compound, symmetry, system, theory, remark, result
Mg2Zn2STe3, Pmm2, -, r2SCAN, -, calculated density 4.350 g/cm3; average nearest-neighbour interatomic distance 2.550 Å; unit cell dimension a 4.287 Å; cell length b 8.690 Å; c-axis length 6.089 Å; average distance between Mg and its 4 nearest neighbours 2.695 Å
cadmium mercury zinc sulfide Cd3Hg2Zn3S8, "P3m1, trigonal", P = 4.5 GPa, RS-DDH, -, theoretical bandgap 1.82 eV
ScRhIr2, P4/mmm, -, LDA, -, mean density of states in a window of roughly ±0.2 eV centred on E_F 0.955 states/eV per atom; avg. Fermi velocity v_F 4.197 10⁵ m/s
CuIn3As2S2, P-4m2, -, r2SCAN, -, E_f -0.49 eV per atom
hafnium titanium niobium nitride Hf2Ti3NbN6, "P-3m1, trigonal", -, PBEsol, -, bulk elastic modulus 290 GPa
As2Ga4InSb3, "R3m, rhombohedral", -, r2SCAN, -, calculated density 5.460 g/cm3; average nearest-neighbour interatomic distance 2.579 Å; unit cell dimension a 4.270 Å; c-axis length 52.51 Å; mean Sb-site bond distance (CN = 4) 2.664 Å
ruthenium bismuth selenide RuBiSe, "P21/c, monoclinic", -, r2SCAN, without LO-TO splitting, ω_max(Γ) 272 cm⁻¹
Cd2HgSSe2TeZn, "Pm, monoclinic", -, r2SCAN, doubtful, hole effective mass (harmonic mean over directions) 0.524 m_e